Calculated properties

When HfGeSi$_{2}$N$_{4}$O$_{2}$ (P1, no. 1) is calculated with PBE (remark: doubtful), the average electron effective mass is 0.52 mₑ.

When Mo$_{4}$S$_{3}$Te$_{2}$Se$_{3}$ (Pm, no. 6) is calculated with GLLB-SC, the average electron effective mass is 0.58 mₑ.

When Cd$_{6}$TeS$_{3}$Se$_{2}$ (Cm, no. 8) is calculated with PBE, the average electron effective mass is 0.08 mₑ.

When ordered LiCl$_{0.6}$Br$_{0.4}$ (R$\bar{3}$m, no. 166) is calculated with LDA, the average electron effective mass is 0.49 mₑ.

When a sheet of CdCl2 (R-3m) (1 layer) is calculated with LDA, the average electron effective mass is 0.44 mₑ.

We ran PBE+D3(BJ) on a free-standing 2D crystal of ordered InSe$_{0.5}$S$_{0.5}$ (R3m, no. 160) (1-layer-thick film) and found that its average electron effective mass is 0.22 mₑ.

We ran PBE on KLiTaNbO$_{6}$ (F$\bar{4}$3m, no. 216) and found that its average electron effective mass is 0.41 mₑ.

When AsBrSn2 (Pmn2_1) is calculated with PBE, the average electron effective mass is 0.22 mₑ.

We ran PBE+D3(BJ) on a free-standing 2D crystal of HfZrS$_{2}$Se$_{2}$ (Cm, no. 8) (2L) (remark: doubtful) and found that its average electron effective mass is 0.37 mₑ.

We ran PBE on Sc$_{6}$AlInN$_{8}$ (P2/m, no. 10) (remark: doubtful) and found that its average electron effective mass is 0.39 mₑ.

We ran PBE+D3 on In$_{3}$Se$_{2}$S (Cm, no. 8) and found that its average electron effective mass is 0.11 mₑ.

When ordered AlAs$_{0.75}$P$_{0.25}$ (P$\bar{4}$3m, no. 215) is calculated with PBE, the average electron effective mass is 0.31 mₑ.

When Sb$_{2}$SeSI$_{2}$ (Pmn2$_{1}$, no. 31) is calculated with PBEsol, the average electron effective mass is 0.36 mₑ.

When ordered Ga$_{0.2}$Al$_{0.8}$P (I$\bar{4}$, no. 82) is calculated with PBE (remark: doubtful), the average electron effective mass is 0.34 mₑ.

We ran LDA on WSSe (R3m, no. 160) and found that its average electron effective mass is 0.48 mₑ.

We ran LAK on AlIn3Ga2As6 (P1) and found that its average electron effective mass is 0.07 mₑ.

When Ga2AsBr (Pmn21) is calculated with PBEsol, the average electron effective mass is 0.43 mₑ.

When In$_{2}$Al$_{3}$P$_{2}$As$_{3}$ (Cm, no. 8) is calculated with PBE+D3(BJ), the average electron effective mass is 0.09 mₑ.

We ran r²SCAN on Rb$_{4}$B$_{4}$Se$_{5}$S$_{7}$ (P1, no. 1) and found that its average electron effective mass is 1.30 mₑ.

When Ga$_{4}$Al$_{4}$N$_{2}$As$_{5}$P (Cm, no. 8) is calculated with PBE, the average electron effective mass is 0.09 mₑ.

We ran r²SCAN on Ga$_{2}$TaNbO$_{8}$ (I$\bar{4}$2d, no. 122) and found that its average electron effective mass is 0.60 mₑ.

We ran r2SCAN+D3(BJ) on a free-standing 2D crystal of ordered In$_{0.5}$Ga$_{0.5}$S (R3m, no. 160) (3L) and found that its average electron effective mass is 0.23 mₑ.

We ran r2SCAN+D3(BJ) on a free-standing 2D crystal of α-Bi$_{2}$Se$_{3}$ (2L) and found that its average electron effective mass is 0.12 mₑ.

When ordered Mg$_{0.5}$Cd$_{0.5}$Cl$_{2}$ (C2/m, no. 12) is calculated with PBEsol+D3, the average electron effective mass is 0.40 mₑ.

When a sheet of δ-GaSe (P63mc) (1 layer) is calculated with r2SCAN+D4, the average electron effective mass is 0.17 mₑ.

We ran SCAN on a free-standing 2D crystal of MoSSe (Imm2, no. 44) (1-layer-thick film) and found that its average electron effective mass is 0.55 mₑ.

When Mg$_{2}$Zn$_{2}$S$_{3}$Te (Amm2, no. 38) is calculated with LDA, the average electron effective mass is 0.17 mₑ.

When Sc2GeSiO7 (Cm) is calculated with r²SCAN, the average electron effective mass is 2.27 mₑ.

When Bi$_{2}$Sb$_{2}$Se$_{3}$S$_{3}$ (Pm, no. 6) is calculated with PBEsol+D3(BJ) (remark: doubtful: the gap is so narrow that the bands may be inverted), the average electron effective mass is 0.35 mₑ.

We ran PBEsol on Lu2TaAsO8 (Cm) and found that its average electron effective mass is 1.60 mₑ.

We ran GLLB-SC on Tl2SrPbI6 (C2/m) and found that its average electron effective mass is 0.41 mₑ.

We ran r2SCAN+rVV10 on a free-standing 2D crystal of r-BN (R3m, no. 160) (1-layer-thick film) and found that its average electron effective mass is 0.94 mₑ.